First-principles data

compound & space group & system & theory & result \\
\hline
HfZn3 & Pm-3m, cubic & (111) face, slab: large & the study of adsorption in BEEF-vdW (on RPBE's structures) & σ_BEEF-vdW(ΔE_ads(H)) 0.06 eV; σ_BEEF-vdW(ΔE_ads(N)) 0.44 eV; BEEF-vdW ensemble standard deviation of E_ads(H) − E_ads(N) 0.41 eV \\
Cu6Sn5 & C2/c & (102) surface & the study of adsorption in BEEF-vdW (on RPBE's structures) & σ_BEEF-vdW(ΔE_ads(H)) 0.08 eV \\
ScZrFe4 & F-43m & (311) surface & the study of adsorption in BEEF-vdW (on RPBE's structures) & σ_BEEF-vdW(ΔE_ads(H)) 0.06 eV; σ_BEEF-vdW(ΔE_ads(S)) 0.22 eV; BEEF-vdW ensemble standard deviation of E_ads(H) − E_ads(S) 0.24 eV \\
Pd3Te2 & Cmcm, orthorhombic & (110) face & the study of adsorption in BEEF-vdW (on RPBE's structures) & σ_BEEF-vdW(ΔE_ads(H)) 0.10 eV; σ_BEEF-vdW(ΔE_ads(S)) 0.16 eV; BEEF-vdW ensemble standard deviation of E_ads(H) − E_ads(S) 0.09 eV \\
Th2Cu2Au & P4/mbm, tetragonal & (201) face & the study of adsorption in BEEF-vdW (on RPBE's structures) & σ_BEEF-vdW(ΔE_ads(H)) 0.07 eV; Bayesian error estimate for the CO adsorption energy (BEEF-vdW) 0.28 eV; BEEF-vdW ensemble spread of the difference between the H* and CO* binding energies 0.25 eV \\
NbNiAs & Pnma, orthorhombic & (210) face & the study of adsorption in BEEF-vdW (on RPBE's structures) & σ_BEEF-vdW(ΔE_ads(H)) 0.07 eV; σ_BEEF-vdW(ΔE_ads(S)) 0.18 eV; BEEF-vdW ensemble standard deviation of E_ads(H) − E_ads(S) 0.13 eV \\
Zr2Be2Zn & Cmmm, orthorhombic & (010) face & the study of adsorption in BEEF-vdW (on RPBE's structures) & σ_BEEF-vdW(ΔE_ads(H)) 0.07 eV \\
Cu2GeTe3 & Imm2, orthorhombic & (010) face, slab: large & the study of adsorption in BEEF-vdW (on RPBE's structures) & σ_BEEF-vdW(ΔE_ads(H)) 0.20 eV \\
Sr3Ni2In3 & Cmcm & (010) surface, slab: large & the study of adsorption in BEEF-vdW (on RPBE's structures) & σ_BEEF-vdW(ΔE_ads(H)) 0.07 eV \\
Sc5Ir4Ge10 & P4/mbm, tetragonal & (110) face & the study of adsorption in BEEF-vdW (on RPBE's structures) & σ_BEEF-vdW(ΔE_ads(H)) 0.08 eV; Bayesian error estimate for the CO adsorption energy (BEEF-vdW) 0.18 eV; BEEF-vdW ensemble spread of the difference between the H* and CO* binding energies 0.16 eV \\
ZrIr & Cmcm, orthorhombic & (010) face, slab: large & the study of adsorption in BEEF-vdW (on RPBE's structures) & σ_BEEF-vdW(ΔE_ads(H)) 0.07 eV \\
Fe6AlSi & P4/mmm, tetragonal & (100) face & the study of adsorption in BEEF-vdW (on RPBE's structures) & σ_BEEF-vdW(ΔE_ads(H)) 0.07 eV; σ_BEEF-vdW(ΔE_ads(S)) 0.15 eV; BEEF-vdW ensemble standard deviation of E_ads(H) − E_ads(S) 0.14 eV \\
TiGeSi & Cmcm & (010) surface & the study of adsorption in BEEF-vdW (on RPBE's structures) & σ_BEEF-vdW(ΔE_ads(H)) 0.14 eV \\
MgNi5As2 & Immm, orthorhombic & (110) face & the study of adsorption in BEEF-vdW (on RPBE's structures) & σ_BEEF-vdW(ΔE_ads(H)) 0.09 eV; σ_BEEF-vdW(ΔE_ads(S)) 0.13 eV; BEEF-vdW ensemble standard deviation of E_ads(H) − E_ads(S) 0.13 eV \\
Li5Pd3 & Cmmm, orthorhombic & (110) face & the study of adsorption in BEEF-vdW (on RPBE's structures) & σ_BEEF-vdW(ΔE_ads(H)) 0.09 eV; σ_BEEF-vdW(ΔE_ads(S)) 0.16 eV; BEEF-vdW ensemble standard deviation of E_ads(H) − E_ads(S) 0.16 eV \\
Pd6PtIn & C2/m & (112) surface & the study of adsorption in BEEF-vdW (on RPBE's structures) & σ_BEEF-vdW(ΔE_ads(H)) 0.08 eV; σ_BEEF-vdW(ΔE_ads(O)) 0.21 eV; BEEF-vdW ensemble standard deviation of E_ads(H) − E_ads(O) 0.19 eV \\
Pd13S2 & P-1, triclinic & (001) face & the study of adsorption in BEEF-vdW (on RPBE's structures) & σ_BEEF-vdW(ΔE_ads(H)) 0.09 eV; σ_BEEF-vdW(ΔE_ads(S)) 0.20 eV; BEEF-vdW ensemble standard deviation of E_ads(H) − E_ads(S) 0.16 eV \\
Zr2TiN & R-3m & (10-14) surface, slab: large & the study of adsorption in BEEF-vdW (on RPBE's structures) & σ_BEEF-vdW(ΔE_ads(H)) 0.14 eV \\
CsPd4Bi12 & Im-3, cubic & (100) face & the study of adsorption in BEEF-vdW (on RPBE's structures) & σ_BEEF-vdW(ΔE_ads(H)) 0.07 eV; Bayesian error estimate for the CO adsorption energy (BEEF-vdW) 0.11 eV; BEEF-vdW ensemble spread of the difference between the H* and CO* binding energies 0.08 eV \\
Ga2Ti5N3 & R-3m & (01-12) surface & the study of adsorption in BEEF-vdW (on RPBE's structures) & σ_BEEF-vdW(ΔE_ads(H)) 0.07 eV \\
Li3Pd13 & Amm2, orthorhombic & (111) face & the study of adsorption in BEEF-vdW (on RPBE's structures) & σ_BEEF-vdW(ΔE_ads(H)) 0.10 eV; σ_BEEF-vdW(ΔE_ads(S)) 0.20 eV; BEEF-vdW ensemble standard deviation of E_ads(H) − E_ads(S) 0.14 eV \\
Ta4GaC3 & P63/mmc & (10-10) surface & the study of adsorption in BEEF-vdW (on RPBE's structures) & σ_BEEF-vdW(ΔE_ads(H)) 0.15 eV \\
Nb3AsTe3 & P63/m & (10-10) surface & the study of adsorption in BEEF-vdW (on RPBE's structures) & σ_BEEF-vdW(ΔE_ads(H)) 0.10 eV; Bayesian error estimate for the OH adsorption energy (BEEF-vdW) 0.25 eV; BEEF-vdW ensemble spread of the difference between the H* and OH* binding energies 0.16 eV \\
Ti2Si & I4/mcm, tetragonal & (101) face & the study of adsorption in BEEF-vdW (on RPBE's structures) & σ_BEEF-vdW(ΔE_ads(H)) 0.08 eV; σ_BEEF-vdW(ΔE_ads(S)) 0.20 eV; BEEF-vdW ensemble standard deviation of E_ads(H) − E_ads(S) 0.20 eV \\